{"formula": "TiOsIrAl", "sg": "F-43m", "xc": "vdW-DF", "ΔEf [eV per atom]": -0.9}
{"formula": "SrBi2HfO6", "sg": "R3", "xc": "BLYP", "remark": "doubtful: it includes the strain energy of another functional's geometry", "ΔEf [eV per atom]": -2.3}
{"formula": "Mo2S3Te", "sg": "Pm", "xc": "HSE06+D3(BJ)", "ΔEf [eV per atom]": -0.9}
{"formula": "Pd3PtGe4", "sg": "Pm", "xc": "HSE06", "ΔEf [eV per atom]": -0.6}
{"formula": "alpha′-Ag3In", "sg": "Pm-3m", "xc": "GGA-PBEsol", "ΔEf [eV per atom]": -0.1}
{"formula": "Ga3AlSb2As2", "sg": "Amm2", "xc": "LDA", "ΔEf [eV per atom]": -0.2}
{"formula": "KLaSn2O6", "sg": "Imm2", "xc": "GGA-PBEsol", "ΔEf [eV per atom]": -2.2}
{"formula": "Fe2Co3Ni", "sg": "P4mm", "xc": "GAM", "ΔEf [eV per atom]": 0.0}